First-principles data

| formula | space group | system | method | result |
|---|---|---|---|---|
| ordered Hf$_{0.25}$Ti$_{0.75}$O$_{2}$ | Cmmm, No. 65 | +0.5% biaxial strain in the (001) plane | SevenNet-l3i5 (machine-learned potential) | strain energy 0.562 meV/atom; average in-plane stress (σ$_{xx}$ + σ$_{yy}$)/2 (tensile > 0) 1.594 GPa |
| ordered Hg$_{0.5}$Zn$_{0.5}$Se | P3m1, No. 156 | +0.5% biaxial strain in the (0001) plane | r2SCAN | strain energy 0.326 meV/atom; average in-plane stress (σ$_{xx}$ + σ$_{yy}$)/2 (tensile > 0) 0.458 GPa |
| ordered PbS$_{0.5}$Se$_{0.5}$ | R$\bar{3}$m, No. 166 | -1.5% biaxial strain in the (0001) plane | PBE | strain energy 3.127 meV/atom; average in-plane stress (σ$_{xx}$ + σ$_{yy}$)/2 (tensile > 0) -1.164 GPa |
| BCT-ZnO | - | -1% uniaxial strain along [001] | PBE | strain energy 0.505 meV/atom; uniaxial normal stress (compression negative) -1.224 GPa |
| GaAl3O6 | R3 | +2% uniaxial strain along [11-20] | PET-OMAD-S (machine-learned potential) | strain energy 3.917 meV/atom; uniaxial normal stress (compression negative) 7.097 GPa |
| La2PbS4 | I-42d | +3% uniaxial strain along [110], other dimensions held | PET-MAD-S 1.6+D3(BJ) (machine-learned potential) | strain energy 5.151 meV/atom; uniaxial normal stress (compression negative) 1.910 GPa |
| ordered Zr$_{0.5}$Ti$_{0.5}$O$_{2}$ | I$\bar{4}$m2, No. 119 | -2% biaxial strain in the (001) plane | PBE | strain energy 7.728 meV/atom; average in-plane stress (σ$_{xx}$ + σ$_{yy}$)/2 (tensile > 0) -4.738 GPa |
| ordered Sn$_{1.5}$Ge$_{1.5}$N$_{4}$ | R3, No. 146 | -2.4% biaxial strain in the (0001) plane, other dimensions held | PBEsol | strain energy 13.36 meV/atom; average in-plane stress (σ$_{xx}$ + σ$_{yy}$)/2 (tensile > 0) -6.522 GPa |
| Co6PtNi | P-6m2 | -0.8% uniaxial strain along [0001] | EAM (force field) | strain energy 0.631 meV/atom; uniaxial normal stress (compression negative) -2.230 GPa |
| ordered Cd$_{0.5}$Zn$_{0.5}$S$_{0.5}$Se$_{0.5}$ | P3m1, No. 156 | -3.6% uniaxial strain along [0001] | LDA | strain energy 8.703 meV/atom; uniaxial normal stress (compression negative) -3.222 GPa |
| Ni$_{2}$Mo$_{2}$W | C2/m, No. 12 | +2% uniaxial strain along [100] | PET-OMat-S (machine-learned potential) | strain energy 4.665 meV/atom; uniaxial normal stress (compression negative) 5.216 GPa |
| ordered Ge$_{0.75}$Si$_{0.25}$ | P$\bar{4}$m2, No. 115 | +1.5% uniaxial strain along [100], other dimensions held | GFN1-xTB (tight binding) | strain energy 2.035 meV/atom; uniaxial normal stress (compression negative) 1.800 GPa |
| BiCdS$_{2}$Cl | Pnma, No. 62 | -2% biaxial strain in the (100) plane | PET-OMat-S (machine-learned potential) | strain energy 3.027 meV/atom; average in-plane stress (σ$_{xx}$ + σ$_{yy}$)/2 (tensile > 0) -1.024 GPa |
| CuAu-ordered AlGaAs2 | P-4m2 | -1.5% biaxial strain in the (110) plane | GFN1-xTB (tight binding) | strain energy 2.761 meV/atom; average in-plane stress (σ$_{xx}$ + σ$_{yy}$)/2 (tensile > 0) -1.314 GPa |
| Al$_{2}$CuTi$_{3}$ | P2/m, No. 10 | -1% biaxial strain in the (001) plane | EAM (force field) | strain energy 1.970 meV/atom; average in-plane stress (σ$_{xx}$ + σ$_{yy}$)/2 (tensile > 0) -1.966 GPa |
| moissanite-6H (SiC) | - | +2% biaxial strain in the (0001) plane | Tersoff (force field) | strain energy 14.70 meV/atom; average in-plane stress (σ$_{xx}$ + σ$_{yy}$)/2 (tensile > 0) 10.95 GPa |
| RuZrGe$_{2}$Si$_{2}$ | C2, No. 5 | -1% uniaxial strain along [010] | PBE | strain energy 0.568 meV/atom; uniaxial normal stress (compression negative) -1.089 GPa |
| Nb$_{2}$TaN$_{3}$ | Cm, No. 8 | -1.5% biaxial strain in the (001) plane | PET-OMAD-S (machine-learned potential) | strain energy 9.618 meV/atom; average in-plane stress (σ$_{xx}$ + σ$_{yy}$)/2 (tensile > 0) -9.881 GPa |
| MnGe$_{4}$Se$_{2}$Te$_{3}$ | I4mm, No. 107 | +2% uniaxial strain along [001] | SevenNet-l3i5 (machine-learned potential) | strain energy 1.392 meV/atom; uniaxial normal stress (compression negative) 0.852 GPa |
| karrooite (Ti$_{2}$MgO$_{5}$) | Cmcm, No. 63 | +1.5% biaxial strain in the (001) plane | PET-MAD-S 1.6+D3(BJ) (machine-learned potential) | strain energy 5.572 meV/atom; average in-plane stress (σ$_{xx}$ + σ$_{yy}$)/2 (tensile > 0) 5.183 GPa |
| ordered Sn$_{0.75}$Si$_{0.25}$O$_{2}$ | R$\bar{3}$, No. 148 | +3% uniaxial strain along [11-20] | MACE-MPA-0 (machine-learned potential) | strain energy 8.404 meV/atom; uniaxial normal stress (compression negative) 8.452 GPa |
| LiAsF$_{6}$ | R$\bar{3}$, No. 148 | +2.25% shear strain between [11-20] and [1-100] | PET-OMat-S (machine-learned potential) | strain energy 0.319 meV/atom; shear stress τ 0.363 GPa |
| Al$_{2}$GaP$_{3}$ | I$\bar{4}$m2, No. 119 | -1% biaxial strain in the (100) plane | GFN1-xTB (tight binding) | strain energy 1.868 meV/atom; average in-plane stress (σ$_{xx}$ + σ$_{yy}$)/2 (tensile > 0) -1.420 GPa |
| ordered In$_{0.5}$Ga$_{0.5}$Sb | P3m1, No. 156 | -1% biaxial strain in the (0001) plane | PBEsol | strain energy 2.425 meV/atom; average in-plane stress (σ$_{xx}$ + σ$_{yy}$)/2 (tensile > 0) -1.062 GPa |